4H-CSi, silicon–carbon divacancy (V(Si)–V(C)), most stable geometry for each charge state; DFT-r2SCAN (remark: the spin is unsure; not checked against measurements); lowest principal value of the force dipole tensor at defect charge q = 0 (positive when it dilates the crystal): -4.7 eV; intermediate eigenvalue of the elastic dipole tensor in charge state 0 (positive for lattice expansion): -4.4 eV; elastic dipole tensor, max. principal value (q = 0, > 0 for expansion): 4.7 eV
bare (0001) surface of α-quartz SiO₂, capped by siloxane (Si–O–Si) bridges, etch step (*O)SiF3 + HF(g) → *OH + SiF4(g) (HF breaking the last Si-O back bond; once the site has reacted with 3 HF), cell area 1.44 nm²; r2SCAN+rVV10 (remark: one edge is a state of the slab's back); position of the slab's lowest empty electronic level after the step and loss of any gaseous product (vacuum level set to zero): -2.16 eV
Ge(111):H with one H on every top-layer Ge atom, plus 4.8 adsorbed H per nm², removal of one surface atom as GeH3(g), 1.25 nm² supercell; r2SCAN+rVV10 (remark: not checked against measurements; a rebuilt layer, which a real surface needn't reach; an upper bound); removal energy at the easiest site found, with any ligands taken from the surface: 3.00 eV
an O vacancy with added Cl near the interface of SiO2 on Si3N4, 0.2 Å into the amorphous Si3N4 from interface 1; DFT-HSE06 (remark: one site in one model; the carrier is trapped on other atoms nearby; the defect moves or rebonds away from this site; not checked against measurements); energy required to remove the Cl atom to a free neutral atom at fixed defect charge -1: 3.14 eV; binding energy E_b referenced to an isolated Cl atom, positive for a bound state, for the Fermi level at the conduction band minimum of amorphous Si₃N₄: 3.14 eV
bare tetragonal SrTiO3(001), SrO-ended, ordered monolayer of the sulfonic acid C12H26O3S (R-SO3H → RSO3* + H*, R = dodecyl, H* on a surface anion), 3.3 molecules/nm², 1 per cell; optB88-vdW on rev-vdW-DF2 geometries (remark: not checked against measurements); reaction energy per molecule relative to the uncoated surface and gas-phase molecules (negative = favorable): -4.29 eV
hexagonal La2O3 in P-3m1, Si on La's site, net spin 1 μB at charge 0 and 0 μB at charge -1, in a metastable form at charge 0; DFT-r2SCAN (remark: one charge is never the lowest (negative U)); generalised configuration coordinate offset ΔQ between the 0 and -1 charge states: 2.86 amu^½ Å; maximum atomic displacement between charge states 0 and -1: 0.28 angstrom
clean (0001)-oriented α-Al₂O₃ surface, C atom (bonded to 3 H and C; one of 8 alike) of intact adsorbed Ti(OiPr)4, surface coverage 0.73 nm⁻²; PBEsol ΔSCF on r2SCAN+rVV10 geometries (remark: not checked against measurements); core-level C 1s binding-energy shift (relative to C bonded to 3 H and C in gaseous Ti(OiPr)4): -0.24 eV
the reaction SiH3SiH* → SiH3* + SiH* on Mo/Si-terminated tetragonal MoSi2(110); harmonic transition-state theory on r2SCAN+rVV10//rev-vdW-DF2 (remark: the same calculation in rev-vdW-DF2 missed its lab check on barriers); 200 °C forward rate constant, log10(k/s⁻¹): 6.0; 300 °C forward rate constant, log10(k/s⁻¹): 7.3; 400 °C forward rate constant, log10(k/s⁻¹): 8.2; log10 of the site-normalized backward rate constant in s⁻¹ at unit coverages, 300 °C: 8.3
NV in P6̄m2, no. 187, bismuth diffusion by exchange with a vacancy, on the V sublattice, in a pair with one V vacancy; DFT-r2SCAN (remark: not checked against measurements; a structure wasn't relaxed in its final electronic state); binding energy of the solute–vacancy pair (positive values mean binding): 1.15 eV
(2×1) reconstruction of clean Si(001), band of the Si-H stretch of SiH bonded to three Si (one mode per cell) at the reacting site after the step SiH3Cl(g) → SiH2Cl* + H* (at neighbouring atoms of two dimers in one row (bare Si and bare Ge)), 2.4 nm² surface cell; rev-vdW-DF2 (remark: the product may have lower forms); ν̃_harm: 2071 cm⁻¹
AlCl₂I adsorbed on the (100) facet of NiAl with Al as the terminating layer; rev-vdW-DF2 (remark: this method missed its lab check; some starts fell apart, so it may be short-lived); adsorption energy, with more negative values meaning stronger binding: -2.90 eV; formation energy (reference phases: Al(s), HCl(g), HI(g), H₂(g)): -5.80 eV
β-Si3N4(0001) with 6.0 NH2 and 6.0 NH per nm², band of the less bonded N-H stretch of hydrogen-bonded NH2 bonded to Hf and Si (one mode per cell) at the reacting site after the step N-H* + HfI4 → N-HfI3* + HI, 1.5 nm² cell; rev-vdW-DF2 (remark: not checked against measurements; the product may have lower forms); infrared band strength per cell for out-of-plane polarisation: 9.1 km/mol